Calculated properties

1. a-InGaZnO4 (cooling rate 270 K/ps), H atom (of a hydroxyl; nearest O at 0.975 and 2.25 Å; its O has Ga at 1.85 Å (which has 4 O), Zn at 1.99 Å (4 O)) at an O vacancy holding two H (charge +2; as one H on metal and a hydroxyl; the missing O was bonded to 1 In, 1 Ga and 2 Zn; nearest metals Ga at 1.8 Å, In at 2.1 Å, Zn at 2.4 Å, Zn at 2.5 Å and In at 3.5 Å): LAK on r2SCAN geometries (remark: such values missed their lab check, which had only other elements; a learned potential made the glass) quadrupole coupling C_Q of ²H 0.267 MHz, field-gradient asymmetry η 0.03